luzonite Ga₀.₇₅Al₀.₂₅As (space group #215), Sr_Ga, an ordered alloy; HSE (remark: this charge state isn't settled); distance from the Sr atom to its nearest neighbour, As (charge +1): 2.88 Å; displacement of the Sr atom from the lattice site (charge +1): 0.70 Å